r2SCAN meta-GGA predicts that CaMg2AsP (Cmmm) (remark: doubtful) has an effective mass of electrons of 0.31 m_e.